Computed values

compound, symmetry, system, experimental value, method, remark, result
TaV2N3, P-6m2, -, -, PET-OMat-S (machine-learned potential), -, G_VRH 234.5 GPa; VRH-averaged elastic modulus E 571.4 GPa; C11 648.3 GPa; C12 167.5 GPa; C13 153.6 GPa; C33 809.2 GPa
TiSiO4, Cmmm, -, -, rigid-ion Morse (force field), -, G_VRH 128.8 GPa; VRH-averaged elastic modulus E 332.9 GPa
lithium magnesium fluoride LiMgF3, "Pm-3m, no. 221", -, -, SevenNet-l3i5 (machine-learned potential), -, G_VRH 38.58 GPa; VRH-averaged elastic modulus E 96.77 GPa; C11 137.9 GPa; C12 29.38 GPa; C44 30.63 GPa; VRH Poisson's ratio 0.254
Pt3IrGe2Si2, "Pm, no. 6", -, -, PET-OMat-S (machine-learned potential), -, G_VRH 65.67 GPa; VRH-averaged elastic modulus E 174.3 GPa; VRH Poisson's ratio 0.327; aggregate compressional wave velocity VP 4.458 km s⁻¹; S-wave velocity of the polycrystalline material 2.260 km s⁻¹; Debye temperature from elastic constants 300.5 K
ruthenium cobalt nickel silicide Ru2CoNiSi8, "P2/m, no. 10", -, -, PET-OMat-S (machine-learned potential), -, G_VRH 34.02 GPa; VRH-averaged elastic modulus E 95.16 GPa; VRH Poisson's ratio 0.399; aggregate compressional wave velocity VP 6.169 km s⁻¹; S-wave velocity of the polycrystalline material 2.531 km s⁻¹; Debye temperature from elastic constants 352.3 K
zinc-blende cadmium monosulfide, -, -, "CdS (P63mc): Young's modulus = 45 GPa; CdS (hexagonal, P63mc): shear modulus = 15 GPa (polycrystal, 293 K)", r²SCAN, -, G_VRH 17.06 GPa; VRH-averaged elastic modulus E 46.85 GPa; C11 73.65 GPa; C12 55.34 GPa; C44 25.86 GPa
molybdenum, -, -, "shear modulus = 123 GPa (treated as isotropic solid), Young's modulus = 317 GPa (bcc, 294 K), C12 = 176 GPa (bcc, single crystal, 298 K), C44 = 110 GPa (single crystal, 293 K, ultrasonic), Poisson's ratio = 0.305 (isotropic-solid value), longitudinal speed of sound = 6250 m/s (bcc)", GGA-PBEsol, doubtful, G_VRH 126.9 GPa; VRH-averaged elastic modulus E 330.9 GPa; C12 173.0 GPa; C44 107.9 GPa; VRH Poisson's ratio 0.304; aggregate compressional wave velocity VP 6.585 km s⁻¹
Sc2InN3, Immm, -, -, PET-MAD-S 1.6 (machine-learned potential), -, G_VRH 127.4 GPa; VRH-averaged elastic modulus E 313.8 GPa; VRH Poisson's ratio 0.231; aggregate compressional wave velocity VP 7.924 km s⁻¹; S-wave velocity of the polycrystalline material 4.686 km s⁻¹; Debye temperature from elastic constants 679.5 K
ordered W0.5Mo0.5Te2, "P-6m2, no. 187", -, -, LDA, -, G_VRH 38.91 GPa; VRH-averaged elastic modulus E 91.21 GPa; C11 147.2 GPa; C12 30.94 GPa; C13 14.51 GPa
scandium(III) nitride, "P63/mmc, no. 194", optimized from the NiAs prototype, -, GGA-PBEsol, -, G_VRH 129.4 GPa; VRH-averaged elastic modulus E 318.9 GPa; E − E_rocksalt 350.5 meV atom⁻¹; VRH Poisson's ratio 0.232; aggregate compressional wave velocity VP 9.359 km s⁻¹; S-wave velocity of the polycrystalline material 5.528 km s⁻¹
LuY, R-3m, -, -, SevenNet-l3i5 (machine-learned potential), -, G_VRH 15.10 GPa; VRH-averaged elastic modulus E 40.48 GPa; total energy with respect to the P-6m2 structure 16.49 meV atom⁻¹; VRH Poisson's ratio 0.340; aggregate compressional wave velocity VP 2.960 km s⁻¹; S-wave velocity of the polycrystalline material 1.457 km s⁻¹
Fe-Co-Ni compound Fe2CoNi, "P4mm, no. 99", -, -, EAM (force field), -, G_VRH 46.06 GPa; VRH-averaged elastic modulus E 124.6 GPa; C11 253.0 GPa; C12 39.24 GPa; C13 128.3 GPa; C33 168.2 GPa
Zr2VCN2, "P-3m1, no. 164", -, -, SevenNet-0 (machine-learned potential), -, G_VRH 53.72 GPa; VRH-averaged elastic modulus E 151.2 GPa; C11 344.2 GPa; C12 223.6 GPa; C13 229.8 GPa; C33 390.0 GPa
BAlP2, P3m1, -, -, GGA-PBE, -, G_VRH 71.39 GPa; VRH-averaged elastic modulus E 173.9 GPa; C11 193.0 GPa; C12 45.46 GPa; C13 42.52 GPa
zirconium tungsten molybdenum nitride ZrW2MoN4, "P2/m, no. 10", -, -, PET-OMAD-S (machine-learned potential), -, G_VRH 188.2 GPa; VRH-averaged elastic modulus E 473.6 GPa
titanium molybdenum silicide TiMoSi2, "P21/m, no. 11", -, -, MACE-MPA-0 (machine-learned potential), doubtful: it relaxed to a cell whose proportions differ from the given one's by over 8%, G_VRH 77.56 GPa; VRH-averaged elastic modulus E 201.6 GPa
gallium mononitride, "P63/mmc, no. 194", P = 10 GPa, "GaN (P63mc) at ambient pressure: shear modulus = 118 GPa, Young's modulus = 323 GPa (single crystal, 298 K)", GFN1-xTB (tight binding), -, G_VRH 45.66 GPa; VRH-averaged elastic modulus E 123.6 GPa; C11 252.8 GPa; C12 145.6 GPa; C13 81.57 GPa; C33 183.2 GPa
ordered Sc0.5Ga0.5N, "P4/mmm, no. 123", keeping the ScAlN2 lattice, -, GGA-PBE, -, G_VRH 155.6 GPa; VRH-averaged elastic modulus E 385.7 GPa; C11 476.3 GPa; C12 110.0 GPa; C13 157.2 GPa; C33 419.7 GPa
YInNi2O6, R3, -, -, PET-OMat-S (machine-learned potential), -, G_VRH 52.91 GPa; VRH-averaged elastic modulus E 136.5 GPa; C11 224.8 GPa; C12 110.8 GPa; C13 71.39 GPa; C33 109.3 GPa
cubic perovskite potassium bismuthate, "Pm-3m, no. 221", P = 2 GPa, -, MACE-MPA-0 (machine-learned potential), -, G_VRH 53.55 GPa; VRH-averaged elastic modulus E 132.4 GPa; VRH Poisson's ratio 0.237; aggregate compressional wave velocity VP 4.962 km s⁻¹; S-wave velocity of the polycrystalline material 2.914 km s⁻¹; Debye temperature from elastic constants 385.0 K
TiNiSi2, P4/mmm, -, -, SevenNet-l3i5 (machine-learned potential), -, G_VRH 51.13 GPa; VRH-averaged elastic modulus E 135.3 GPa; C11 186.3 GPa; C12 79.84 GPa; C13 111.4 GPa; C33 176.9 GPa
ScAlB4, Pmmm, -, -, PET-OMat-S (machine-learned potential), -, G_VRH 141.1 GPa; VRH-averaged elastic modulus E 336.3 GPa
Fe-Pt-Pd compound FePtPd, "P3m1, no. 156", -, -, PET-OMat-S (machine-learned potential), not the ground state, G_VRH 71.21 GPa; VRH-averaged elastic modulus E 186.9 GPa; C11 282.8 GPa; C12 121.8 GPa; C13 97.25 GPa; C33 294.4 GPa
Sr3SbCl3, "Pm-3m, no. 221", -, -, PET-OMat-S+D3(BJ) (machine-learned potential), -, G_VRH 18.81 GPa; VRH-averaged elastic modulus E 46.49 GPa; C11 76.28 GPa; C12 5.89 GPa; C44 12.02 GPa; VRH Poisson's ratio 0.236